{"formula": "TiIr2Al", "sg": "Fm-3m", "case": "in the TiCo2Al lattice", "xc": "SOGGA", "calculated E_g [eV]": 0.00}
{"formula": "TaW3C2N2", "sg": "P3m1", "xc": "PET-OMAD-S (machine-learned potential)", "bulk modulus K [GPa]": 359}
{"formula": "Au6TeSe6", "sg": "R-3m", "xc": "WC", "remark": "doubtful: it includes the strain energy of another functional's geometry", "formation energy from the elements [eV per atom]": 0.14}
{"formula": "Na2GeMoN4", "sg": "I-4", "case": "+1.6% strain applied along the [001] axis", "xc": "r2SCAN", "calculated lowest direct band-gap energy E_dir [eV]": 2.266}